First-principles data

Calculations on an O atom (bonded to 2 Ga and 1 Zn; 2.68 Å from the defect) at an O vacancy holding two H (charge 0; as two H on metals; the missing O was bonded to 2 In, 1 Ga and 1 Zn; nearest metals In at 2.1 Å, Zn at 2.2 Å, Ga at 2.3 Å, In at 2.6 Å and Zn at 3.0 Å) in amorphous InGaZnO4 with HSE06 on r²SCAN geometries (remark: such values missed their lab check; a learned potential made the glass) yield an electric quadrupole coupling constant C_Q of the O-17 nucleus of 5.81 MHz.

Calculations on an O atom (bonded to 2 In and 1 Zn; to 2 In and 2 Zn without the defect; 2.60 Å from the defect) at interstitial H (charge -1; as a hydroxyl; nearest metals Zn at 2.3 Å, Zn at 2.4 Å, In at 2.5 Å, Zn at 2.8 Å and Zn at 3.1 Å) in amorphous In-Ga-Zn oxide (In:Ga:Zn = 1:1:2) with r2SCAN meta-GGA (remark: such values missed their lab check; a learned potential made the glass; metals trap two of the electrons, and in HSE06 such forms are almost never as stable as charge +1; the sign means little, as η is near 1) yield an electric quadrupole coupling constant C_Q of the O-17 nucleus of 3.79 MHz and an asymmetry parameter η of the electric field gradient tensor of 0.99.

Calculations on an O atom (bonded to 3 In and 1 Zn; 3.40 Å from the defect) at interstitial H (charge -1; as H on metal; nearest metals In at 1.9 Å, In at 1.9 Å, In at 2.5 Å, In at 2.8 Å and Zn at 3.3 Å) in amorphous 5:1:3 indium-gallium-zinc oxide with LAK on r²SCAN geometries (remark: such values missed their lab check; a learned potential made the glass; usually not the lowest form at this charge) yield an electric quadrupole coupling constant C_Q of the O-17 nucleus of -3.31 MHz.

Calculations on an O atom (bonded to 2 Ga and 2 Zn; 3.36 Å from the defect) at interstitial H (charge -1; as a hydroxyl; nearest metals Ga at 2.3 Å, Zn at 2.8 Å, Ga at 3.0 Å, Ga at 3.1 Å and Ga at 3.1 Å) in a-Ga-Zn-O (cation ratio Ga:Zn = 5:1) with LAK on r²SCAN geometries (remark: such values missed their lab check; a learned potential made the glass; metals trap two of the electrons, and in HSE06 such forms are almost never as stable as charge +1) yield an electric quadrupole coupling constant C_Q of the O-17 nucleus of 2.32 MHz.

With LAK on r²SCAN geometries, we obtain for an O atom (bonded to 2 In and 1 Ga at 1.85 to 2.19 Å) in amorphous In-Ga oxide (In:Ga = 1:1) (defect-free, quenched sample 2) (remark: such values missed their lab check; a learned potential made the glass) an electric quadrupole coupling constant C_Q of the O-17 nucleus of -4.89 MHz.

With LAK on r²SCAN geometries, we obtain for an O atom (bonded to 2 In and 2 Zn; 3.40 Å from the defect) at an O vacancy (charge 0; the missing O was bonded to 3 In and 1 Ga; nearest metals Ga at 1.5 Å, In at 1.8 Å, In at 2.3 Å, In at 2.8 Å and In at 3.8 Å) in amorphous 4:1:1 indium-gallium-zinc oxide (remark: such values missed their lab check; a learned potential made the glass) an electric quadrupole coupling constant C_Q of the O-17 nucleus of 2.42 MHz.

Calculations on an O atom (bonded to 3 In and 1 Zn; 2.93 Å from the defect) at an O vacancy (charge 0; the missing O was bonded to 4 In; nearest metals In at 2.1 Å, In at 2.2 Å, In at 2.6 Å, In at 2.7 Å and Zn at 3.3 Å) in a-In-Zn-O (cation ratio In:Zn = 5:1) with HSE06 on r²SCAN geometries (remark: such values missed their lab check; a learned potential made the glass; the structure isn't a minimum in HSE06) yield an electric quadrupole coupling constant C_Q of the O-17 nucleus of 3.08 MHz.

Calculations on an O atom (bonded to 3 In and 1 Zn at 2.07 to 2.15 Å) in amorphous In-Ga-Zn oxide (In:Ga:Zn = 3:1:1) (defect-free, quenched sample 4) with LAK on r²SCAN geometries (remark: such values missed their lab check; a learned potential made the glass) yield an electric quadrupole coupling constant C_Q of the O-17 nucleus of 2.68 MHz.

With HSE06 on r²SCAN geometries, we obtain for an O atom (bonded to 4 In; 2.93 Å from the defect) at an O vacancy holding one H (charge -1; as H on metal; the missing O was bonded to 1 In, 2 Ga and 1 Zn; nearest metals Ga at 1.8 Å, In at 2.0 Å, In at 2.2 Å, Zn at 2.5 Å and In at 3.2 Å) in amorphous 1:2:1 indium-gallium-zinc oxide (remark: such values missed their lab check; a learned potential made the glass; the structure isn't a minimum in HSE06; metals trap two of the electrons, and in HSE06 such forms are almost never as stable as charge +1) an electric quadrupole coupling constant C_Q of the O-17 nucleus of 2.58 MHz.

Calculations on an O atom (bonded to 1 In, 2 Ga and 1 Zn; 3.43 Å from the defect) at interstitial H (charge -1; as H on metal; nearest metals Zn at 1.7 Å, Zn at 1.8 Å, In at 2.4 Å, In at 3.2 Å and Ga at 3.2 Å) in amorphous 4:2:3 indium-gallium-zinc oxide with LAK on r²SCAN geometries (remark: such values missed their lab check; a learned potential made the glass; usually not the lowest form at this charge; includes a lasting rearrangement of the glass) yield an electric quadrupole coupling constant C_Q of the O-17 nucleus of 2.58 MHz.

Calculations on an O atom (bonded to 1 Ga and 2 Zn at 1.81 to 1.98 Å) in a-Ga-Zn-O (cation ratio Ga:Zn = 1:2) (defect-free, melt-quenched sample 1) with r2SCAN meta-GGA (remark: such values missed their lab check; a learned potential made the glass; the sign means little, as η is near 1) yield an electric quadrupole coupling constant C_Q of the O-17 nucleus of 4.17 MHz and an asymmetry parameter η of the electric field gradient tensor of 0.92.

With LAK on r²SCAN geometries, we obtain for an O atom (bonded to 1 In and 3 Zn; 2.54 Å from the defect) at interstitial H (charge -1; as H on metal; nearest metals In at 1.9 Å, Zn at 1.9 Å, Zn at 2.4 Å, In at 2.5 Å and Ga at 3.2 Å) in amorphous 5:1:6 indium-gallium-zinc oxide (remark: such values missed their lab check; a learned potential made the glass; usually not the lowest form at this charge) an electric quadrupole coupling constant C_Q of the O-17 nucleus of 3.55 MHz.

With r2SCAN meta-GGA, we obtain for an O atom (bonded to 1 In, 1 Ga and 1 Zn; 2.93 Å from the defect) at interstitial H (charge -1; as H on metal; nearest metals Zn at 1.6 Å, Zn at 1.7 Å, In at 2.6 Å, Ga at 2.9 Å and Zn at 3.2 Å) in amorphous 2:1:1 indium-gallium-zinc oxide (remark: such values missed their lab check; a learned potential made the glass; usually not the lowest form at this charge; includes a lasting rearrangement of the glass) an electric quadrupole coupling constant C_Q of the O-17 nucleus of -2.22 MHz and an asymmetry parameter η of the electric field gradient tensor of 0.83.

With HSE06 on r²SCAN geometries, we obtain for an O atom (bonded to 3 Ga; 3.02 Å from the defect) at interstitial H (charge -1; as H on metal; nearest metals Ga at 1.6 Å, Ga at 2.1 Å, Ga at 2.8 Å, Ga at 2.8 Å and Ga at 3.5 Å) in amorphous Ga2O3 (remark: such values missed their lab check; a learned potential made the glass; usually not the lowest form at this charge) an electric quadrupole coupling constant C_Q of the O-17 nucleus of 5.88 MHz.

Calculations on an O atom (bonded to 1 In and 3 Ga; 3.90 Å from the defect) at an O vacancy (charge 0; the missing O was bonded to 3 In and 1 Ga; nearest metals In at 1.7 Å, In at 2.0 Å, Ga at 2.2 Å, In at 2.7 Å and Ga at 3.3 Å) in a-In-Ga-O (cation ratio In:Ga = 2:1) with HSE06 on r²SCAN geometries (remark: such values missed their lab check; a learned potential made the glass; includes a lasting rearrangement of the glass) yield an electric quadrupole coupling constant C_Q of the O-17 nucleus of -2.45 MHz.

Calculations on an O atom (bonded to 1 In and 2 Ga at 1.84 to 2.15 Å) in amorphous 2:2:1 indium-gallium-zinc oxide (defect-free, melt-quenched sample 1) with r²SCAN with semicore states (remark: such values missed their lab check; a learned potential made the glass) yield an electric quadrupole coupling constant C_Q of the O-17 nucleus of 6.53 MHz.